Calculations on KZrF<sub>5</sub> (001) (Immm, no. 71) (thickness t = 9.1 Å) with DFT (PBEsol) yield an electron affinity of 3.42 eV. With DFT-LDA, we obtain for the (110) surface of Rb4GaI5 (I4) (15.9 Å film) an electron affinity of 1.36 eV. With OFR2, we obtain for SrAgTeF (100) (P4/nmm, no. 129) (thickness t = 10.7 Å) an electron affinity of 2.46 eV. With hybrid DFT (HSE06), we obtain for SiGe (100) (C2, no. 5) (12.3 Å thick hydrogen-passivated film) an electron affinity of 3.35 eV. Calculations on the (110) surface of HfV2O6 (C2/m) (6.5 Å film) with HISS yield an electron affinity of 3.93 eV. Calculations on Na<sub>2</sub>LiCoH<sub>6</sub> (11-20) (P-3m1, no. 164) (thickness t = 5.0 Å) with DFT-LDA yield an electron affinity of 2.29 eV. With HSEsol, we obtain for the (100) surface of AcHO2 (P21/m) (13.0 Å film) an electron affinity of 1.11 eV. Calculations on Cs<sub>2</sub>HOCl (010) (P2<sub>1</sub>/m, no. 11) (thickness t = 9.3 Å) with DFT (PBEsol) yield an electron affinity of 1.28 eV.